Compound, Space group, Method, Result
WTeSe, "P6₃mc, No. 186", DFT-HSE06, calculated band-gap energy 1.30 eV
AgAuBr₄, "C2/c, No. 15", r2SCAN+rVV10, volume per atom 26.9 Å³/atom